First-principles data

One impact of a neutral 25 eV Cl atom on fluorinated monoclinic HfO2(-111) with 18.3 × 10¹⁴ F atoms/cm² (0° incidence, line of flight 1.14 Å from F located 1.0 Å above the top and 1.30 Å from Hf located 0.5 Å under the top, surface temperature 0 K) was studied in r2SCAN molecular dynamics (remark: one trajectory, not a mean), where its maximum recoil energy of any F target atom equals 4.91 eV.